First-principles data

orthorhombic ordered Cd0.375Zn0.625 in Pmm2, No. 25
functional: PET-MAD-S 1.6 (machine-learned potential)
volume: 17 Å^3/atom

orthorhombic Co2NiSi6 in Immm, No. 71, +0.5% [001] uniaxial strain
functional: MACE-MPA-0 (machine-learned potential)
volume: 13 Å^3/atom